With ωB97M-V/SMD//B3LYP-D4, we obtain for Si-O scission of Si(C6H5)(OH)2-OSiH3 by H2O in pure water, modelling a low-k film or a silane-derived monolayer (3 further explicit waters, in pure water, associative path) (remark: this method missed its lab check) an overall free-energy barrier ΔG‡ (25 °C, largest climb from the reactants or any earlier minimum) of 87.4 kJ/mol and a log10(k_Eyring/s⁻¹) per bond at 25 °C in pure water of -2.5.

With ωB97M-V/C-PCM//B3LYP-D4, we obtain for the aqueous cleavage of the Si-H bond of SiH(GeH3)2-H (a cluster model of SiGe) by F⁻ with NH4⁺ (3 further explicit waters, etchant at 1 mol/L, its parts already together, associative path) (remark: this method missed its lab check) an overall free-energy barrier ΔG‡ (25 °C, largest climb from the reactants or any earlier minimum) of 99.3 kJ/mol and a common logarithm of the transition-state theory (TST) rate per bond per second with 1 molar pre-associated etchant at 25 °C of -4.6.

Calculations on the cleavage of the Si–O bond in the Ga silicate model cluster SiF3-OGa(OH)2(H2O) by aqueous OH⁻ (3 further explicit waters, etchant at 1 mol/L, an alternative to the lowest path found, associative path) with ωB97M-V/SMD//B3LYP-D4 (remark: this method missed its lab check; the metal has fewer neighbors than in many solids, so may react far more easily than its film; the metal may hold too few waters; forms with a further bridge, which can be much lower, were left out) yield an overall free-energy barrier ΔG‡ (25 °C, largest climb from the reactants or any earlier minimum) of 33.1 kJ/mol.

Calculations on H3PO4-induced splitting of GaF2(H2O)-OGa(OH)2(H2O) (Ga2O3 model cluster) at its Ga–O bond under aqueous conditions (3 further explicit waters, etchant at 1 mol/L, an alternative to the lowest path found, a path on which the metal first binds the new group) with r2SCAN-D4/SMD//B3LYP-D4 (remark: this method missed its lab check; the metal has fewer neighbors than in many solids, so may react far more easily than its film; the metal may hold too few waters; ωB97M-V's barriers on metals are below measured ones; forms with a further bridge, which can be much lower, were left out) yield an overall free-energy barrier ΔG‡ (25 °C, largest climb from the reactants or any earlier minimum) of 47.3 kJ/mol.

Calculations on acid hydrolysis of the B-O bond in B(OH)2-OSi(OH)3 (a borosilicate glass cluster model) with H3O⁺ in aqueous solution (2 further explicit waters, etchant at 1 mol/L, associative path) with r2SCAN-D4/SMD//B3LYP-D4 (remark: this method missed its lab check; probably too high, as the hydronium must stay beside the bond) yield an overall free-energy barrier ΔG‡ (25 °C, largest climb from the reactants or any earlier minimum) of 60.2 kJ/mol and a log10 of the pseudo-first-order Eyring rate constant per bond in s⁻¹ at 25 °C and 1 mol/L etchant of 2.2.

Calculations on the oxidation of the Si–Ge bond in the SiGe cluster model Si(OH)3-Ge(GeH3)3 by H2O2 in aqueous solution (3 further explicit waters, etchant at 1 mol/L, multistep oxidation) with ωB97M-V/SMD//B3LYP-D4 (remark: this method missed its lab check; ωB97M-V's barriers for Ge and SiGe are far above those from measured etch rates) yield an overall free-energy barrier ΔG‡ (25 °C, largest climb from the reactants or any earlier minimum) of 87.5 kJ/mol, a log10 of the pseudo-first-order Eyring rate constant per bond in s⁻¹ at 25 °C and 1 mol/L etchant of -2.5 and a base-10 logarithm of the second-order rate constant per bond in L/(mol·s) from the Eyring equation at 25 °C and infinite dilution of -2.5.

Calculations on the aqueous cleavage of the Si-O bond of Si(OH)3-OSO2OH (a cluster model of SiO2 in sulfuric acid) by OH⁻ with N(CH3)4⁺ (3 further explicit waters, etchant at 1 mol/L, its parts already together, an alternative to the lowest path found, associative path) with LC-ωPBE-D3(BJ)/SMD//B3LYP-D4 (remark: this method missed its lab check) yield an overall free-energy barrier ΔG‡ (25 °C, largest climb from the reactants or any earlier minimum) of 44.9 kJ/mol.

Calculations on the aqueous cleavage of the Zr-N bond of Zr(OH)3-NH2 (a cluster model of the oxidised surface of a nitride of Zr) by acid hydrolysis with H3O⁺ (3 further explicit waters, etchant at 1 mol/L, hydrolysis) with r2SCAN-D4/SMD//B3LYP-D4 (remark: this method missed its lab check; the metal has fewer neighbors than in many solids, so may react far more easily than its film; the metal may hold too few waters; ωB97M-V's barriers on metals are below measured ones) yield an overall free-energy barrier ΔG‡ (25 °C, largest climb from the reactants or any earlier minimum) of 49.8 kJ/mol and a log10 of the pseudo-first-order Eyring rate constant per bond in s⁻¹ at 25 °C and 1 mol/L etchant of 4.1.

Calculations on the OH⁻/N(CH3)4⁺ etching of the Ge-H bond of the GeH2(SiH3)-H cluster (model for SiGe) in water (3 further explicit waters, etchant at 1 mol/L, its parts already together, an alternative to the lowest path found, associative path) with ωB97M-V/SMD//B3LYP-D4 (remark: this method missed its lab check; ωB97M-V's barriers for Ge and SiGe are far above those from measured etch rates) yield an overall free-energy barrier ΔG‡ (25 °C, largest climb from the reactants or any earlier minimum) of 120.8 kJ/mol.

With ωB97M-V/SMD//B3LYP-D4, we obtain for the oxidation of the Si–Si bond in the silicon cluster model SiH2(SiH3)-SiH3 by HO2⁻ in aqueous solution (4 further explicit waters, etchant at 1 mol/L, multistep oxidation) (remark: this method missed its lab check) an overall free-energy barrier ΔG‡ (25 °C, largest climb from the reactants or any earlier minimum) of 51.8 kJ/mol, a log10 of the pseudo-first-order Eyring rate constant per bond in s⁻¹ at 25 °C and 1 mol/L etchant of 3.7 and a base-10 logarithm of the second-order rate constant per bond in L/(mol·s) from the Eyring equation at 25 °C and infinite dilution of 3.7.

Calculations on the H3PO4-facilitated splitting of the Si–N linkage of Si(NHSiH3)3-NH2 (a molecular model of silicon nitride) by water in aqueous media (3 further explicit waters, etchant at 1 mol/L, an alternative to the lowest path found, associative path) with ωB97M-V/C-PCM//B3LYP-D4 (remark: this method missed its lab check; ωB97M-V's Si-N barriers are far below those from measured etch rates) yield an overall free-energy barrier ΔG‡ (25 °C, largest climb from the reactants or any earlier minimum) of 51.4 kJ/mol.

With ωB97M-V/C-PCM//B3LYP-D4, we obtain for the cleavage of the Si–O bond by aqueous F⁻ in the Si(OH)2F-OSiH3 cluster model of SiO2 (1 further explicit water, etchant at 1 mol/L, associative path) (remark: this method missed its lab check; with so few waters the barrier may be far off) an overall free-energy barrier ΔG‡ (25 °C, largest climb from the reactants or any earlier minimum) of 58.0 kJ/mol and a log10 of the pseudo-first-order Eyring rate constant per bond in s⁻¹ at 25 °C and 1 mol/L etchant of 2.6.